Calculated properties

Task: estimate the r²SCAN result for Cu5O10Rb4 (Fmmm).
Answer: atomic volume 17.1 Å³ per atom

Task: estimate the GGA-PBE result for Cr3N8P3 (R-3m).
Answer: atomic volume 8.7 Å³ per atom